Simulation summary

crystal	system	theory	defect magnetic moment μ in the q = +1 state [Bohr magnetons]	defect magnetic moment μ in the q = 0 state [Bohr magnetons]
m-HfO₂	(Liᵢ + Lu_Hf) complex	HSE06	1	0